Simulation summary

Calculations on Cu(111) with adsorbed BF3 and no other surface species or termination layer (undissociated, 1.14 molecules/nm²) with r2SCAN+rVV10 yield a Bader charge on the adsorbate (net, positive for electron loss) of -0.07 e and a change in surface work function due to the adsorbate of -0.09 eV.
Calculations on a complex of a H interstitial and a F interstitial in cubic In2O3 (charge state +1, total spin 1/2, approximate point group C1) with DD-PBE0 on HSE06 geometries (remark: the defect's images may have set the spin's place) yield a total net spin on fluorine atoms of 0.02 electrons, a total net spin on hydrogen atoms of 0.00 electrons, a total net spin on indium atoms of -0.03 electrons and a total net spin on oxygen atoms of 1.01 electrons.
Calculations on bis(ethylcyclopentadienyl)ruthenium adsorbed on a full inhibitor layer of butanal (bound by butanal → C4H8O*; 0.9 per nm²) on NH2/NH-terminated amorphous Si3N4 (4.3 NH2/nm², 4.3 NH/nm²) (A = 1.16 nm² per cell) with optB88-vdW//r2SCAN+rVV10 (remark: not checked against measurements; one patch of a glass that a learned potential made; the slab has a lower form) yield a molecular E_ads, negative for exothermic adsorption of -1.29 eV.
With optB88-vdW//rev-vdW-DF2, we obtain for the reaction Ir(C2H4)2Cp(g) + 18 HCOOH(g) → Ir(s) + 27 CO(g) + 31/2 H2(g) + 9 H2O(g) (remark: this method missed its lab check, putting depositions too far uphill) a reaction energy without zero-point or thermal corrections of 26.00 eV, a Gibbs free energy of reaction at 200 °C and 1 bar partial pressure of each gas of -0.49 eV, a Gibbs free energy of reaction at 300 °C and 1 bar partial pressure of each gas of -5.05 eV and a Gibbs free energy of reaction at 400 °C and 1 bar partial pressure of each gas of -9.62 eV.
With r2SCAN+rVV10, we obtain for silicon-doped, cation-deficient Al0.67Sc0.33N, hexagonal BN-like polymorph with planarity enforced, 6.25% dopant and 2.08% compensating vacancies on cation sites (unstressed, disorder represented by a single Al28Sc16Si3N48 quasirandom cell) a V/N_cation of 21.67 Å^3 and an axial ratio c/a of 1.261.
With HSE06-D3(BJ)//r2SCAN+rVV10, we obtain for the etch step (*O)3SiF + HF(g) → (*O)2SiF2 + *OH (HF breaking the Si-O back bond, with a neighbouring group of the surface as the proton's relay) on a-SiO2 with a free-OH surface coverage of 1.4 groups/nm² (at the silicon atom that originally has one 1.58 Å Si-F bond and 1.62, 1.64 and 1.66 Å Si-O bonds, losing the 1.62 Å bond, 1.45 nm² per cell) (remark: one patch of a glass that a learned potential made; one site of one small amorphous model; the surface is metastable, as it has a lower form) a calculated pre-reaction bandgap of the thin slab with surface states of 6.88 eV, a pre-reaction highest occupied energy level of the slab with respect to vacuum of -8.99 eV, a pre-reaction lowest unoccupied energy level of the slab with respect to vacuum of -2.11 eV and a calculated HOMO–LUMO gap of the thin slab with the reaction products adsorbed, including surface states of 6.83 eV.
With r2SCAN, we obtain for an O atom (bonded to 2 In and 2 Zn; 3.48 Å from the defect) at interstitial H (charge -1; as H on metal; nearest metals Zn at 1.8 Å, In at 1.9 Å, Zn at 2.5 Å, In at 3.4 Å and Zn at 3.5 Å) in amorphous InGaZnO4 (cooled at 3 K/ps) (remark: such values missed their lab check; a learned potential made the glass; usually not the lowest form at this charge; includes a lasting rearrangement of the glass) a ¹⁷O quadrupolar coupling constant C_Q of 1.75 MHz and a quadrupole asymmetry parameter η of 0.64.
Calculations on the gas-phase reaction P(OH) → P + OH with r2SCAN-D4//PBE0-D3(BJ) (remark: not checked against measurements) yield a bond dissociation energy at 298 K (as an enthalpy) of 368.8 kJ mol⁻¹.